Formula	Case	Theory	Remark	Result
dried amorphous SiO<sub>2</sub> surface with strained, exposed Si and a free OH density of 1.4 nm⁻²	N atom (bonded to 2 C, and to Si of the surface) of intact adsorbed imidazole, coverage = 0.69/nm2	PBEsol ΔSCF on r²SCAN+rVV10 geometries	not checked against measurements; one small patch, and a learned potential made the glass; the surface is metastable, as it has a lower form	core-level N 1s binding-energy shift (relative to N bonded to 2 C in gaseous imidazole) 2.62 eV
β-silicon nitride	phosphorus dopant on a silicon site neighboring a silicon vacancy (P<sub>Si</sub>–V<sub>Si</sub>), charge -3, atom: N with 2 Si at 1.61 to 1.62 Å, 1.9 Å from the defect	PBEsol ΔSCF on r²SCAN geometries	such values missed their lab check	N 1s binding energy shift with respect to the corresponding site in the pristine bulk -3.86 eV; N 1s core-level binding energy shift relative to the average over N sites in the perfect crystal -3.76 eV